Formula & Space group & System & Functional & Remark & Result \\
\hline
IrRh2Co4 & Imm2 & - & PBEsol & - & density of electronic states g(E) within roughly 0.4 eV on either side of the Fermi level 1.343 states/eV per atom; near-E_F spin polarization -18.19 %; largest atomic spin magnetic moment 1.725 μ_B; ΔH_mix relative to Ir3Co4 (Imm2) and Rh3Co4 (Imm2) -2.906 meV per atom \\
Ba2ZrFeO6 & No. 139 & V_O^{×} defect, 30 atoms per supercell & PBEsol & doubtful: the cell isn't fully relaxed & density of electronic states g(E) within roughly 0.4 eV on either side of the Fermi level 0.381 states/eV per atom; near-E_F spin polarization -43.09 %; total magnetic moment per cell 10.43 μ_B; largest atomic spin magnetic moment 2.896 μ_B \\
Ba7Bi3O2 & I4/mmm & neutral B interstitial, 24-atom cell & PBEsol & doubtful: the average over energy may be far from the value at the Fermi level itself, and can even change the other way & density of electronic states g(E) within roughly 0.4 eV on either side of the Fermi level 0.316 states/eV per atom \\
Sr2IrZn & No. 160 & - & GAM & - & density of electronic states g(E) within roughly 0.4 eV on either side of the Fermi level 0.592 states/eV per atom \\
tistarite (Ti2O3) & - & Au_Ti defect, Au doping level: 25% & PBEsol & - & density of electronic states g(E) within roughly 0.4 eV on either side of the Fermi level 0.652 states/eV per atom \\
YZrMo4 & No. 216 & V_Mo^{×} defect, 24 atoms per supercell & r²SCAN+D3(BJ)-ATM & - & density of electronic states g(E) within roughly 0.4 eV on either side of the Fermi level 0.950 states/eV per atom \\
Au6Cu & I4/mmm & - & HSE06 & doubtful: the cells may differ in a second way, such as a distortion that only some of them made, so their differences needn't come from the stated change & density of electronic states g(E) within roughly 0.4 eV on either side of the Fermi level 0.246 states/eV per atom \\
Fe3O4 & No. 141 & Li_Fe defect (4-fold site), 1-in-12 replacement & PBEsol & - & density of electronic states g(E) within roughly 0.4 eV on either side of the Fermi level 0.772 states/eV per atom; near-E_F spin polarization -95.18 %; total magnetic moment per cell 21 μ_B; largest atomic spin magnetic moment 3.197 μ_B \\
Au3CuGa2 & Pmmn & - & PBEsol & - & density of electronic states g(E) within roughly 0.4 eV on either side of the Fermi level 0.321 states/eV per atom \\
VB2 & P-3m1 & Te substituting for B, 1 in 36 & r2SCAN & - & density of electronic states g(E) within roughly 0.4 eV on either side of the Fermi level 0.451 states/eV per atom \\
Li2MnZrSe4 & No. 10 & Mn_Li^{×} defect (site 1 of 2), 32 atoms per supercell & LDA & not the ground state & density of electronic states g(E) within roughly 0.4 eV on either side of the Fermi level 0.239 states/eV per atom; near-E_F spin polarization 5.13 %; total magnetic moment per cell 24.16 μ_B; largest atomic spin magnetic moment 4.426 μ_B \\
Y10In3Sn3 & No. 189 & Bi_Sn defect, 1-in-6 replacement & vdW-DF3-opt2 & - & density of electronic states g(E) within roughly 0.4 eV on either side of the Fermi level 0.900 states/eV per atom \\